Computed values

Q: What does AK13 give for Cl substituting for I (site 1 of 4) in Rb2FeI4 in P21 (1 in 16)?
A: The total magnetization of the cell is 16 μB and the highest spin moment of any atom is 3.552 μB.

Task: estimate the r²SCAN+SOC result for the (11-20) PtPd surface in P-6m2 (4.1 Å thick film) (remark: doubtful).
Answer: DOS near E_F (about ±0.2 eV) 2.012 states/eV per atom

Q: What does DFT-HSE06 give for the In_Al defect in Sr2PdZnAl6 in R-3 (substitution level 1/24)?
A: The DOS near E_F (about ±0.4 eV) is 0.233 states/eV per atom.

Q: What does DFT-HSE06 give for the (100) ScPtCu surface in I4mm (8.4 Å thick film)?
A: The DOS near E_F (about ±0.2 eV) is 0.287 states/eV per atom.

Q: What does MEAM (force field) give for the (11-20) Pt3Ni5 surface in R3m (5.3 Å thick film)?
A: The γ_surf is 1.97 J m⁻².

Q: What does DFT-r2SCAN give for the (110) TaNb9 surface in P4/mmm (9.2 Å thick film)?
A: The average nearest-neighbor distance ⟨d_NN⟩ is 2.757 Å, the film thickness measured between the outermost atomic centers is 6.854 Å and the smallest interatomic separation is 2.727 Å.

Q: What does DFT-PBEsol give for the Ru_Nb defect in Cr3Si-type Nb3Pt (substitution level 1/24)?
A: The substitution energy E_sub is 0.07 eV.

Q: What does N12 give for the Pd_Au (q = 0) defect in Pd5AuIn4 in P4/mmm (cell size N_atoms = 40)?
A: The DOS near E_F (about ±0.4 eV) is 0.346 states/eV per atom.

Q: What does DFT-PBEsol give for Mg7ReP4N12 in P1 (near pair) (remark: doubtful)?
A: The calculated largest gap near E_F is 0.910 eV.

Q: What does DFT-PBEsol give for the Y_i (q = 0) defect in Y2Zn4GaAl3 in P-4m2 (30-atom host supercell, chemical potentials taken from the elemental phases)?
A: The formation energy E_f is 3.59 eV.

Q: What does r²SCAN+D3(BJ) give for a neutral Ca vacancy in CaSO4 in I41/a (24-atom cell)?
A: The total magnetization of the cell is 2 μB and the highest spin moment of any atom is 0.200 μB.

Q: What does DFT-PBEsol give for the (010) surface of PdPt3Ge2 in Pmc21 (15.2 Å film)?
A: The workfunction is 4.97 eV.